First-principles data

* amorphous Ta2O5 with 4.7 OH/nm², reaction O-[C5H13O2Si]* + Ru(EtCp)2 → O-Ru(EtCp)* + [C5H13O2Si]EtCp (Ru(EtCp)2 = bis(ethylcyclopentadienyl)ruthenium) at a full inhibitor layer of trimethoxy(propyl)silane (bound by Si(nPr)(OMe)3 + H* → SiC5H13O2* + CH4O; 1.6 per nm²), less one molecule per cell,, simulation cell cross-section 1.27 nm²: HSE06-D3(BJ)//r²SCAN+rVV10 (remark: not checked against measurements; from a constrained structure, not a true saddle; one patch of a glass that a learned potential made; the slab has a lower form) apparent barrier (transition state vs. separated reactants) 4.68 eV, E_TS − E_IS, with the adsorbed state as initial state (IS) 5.96 eV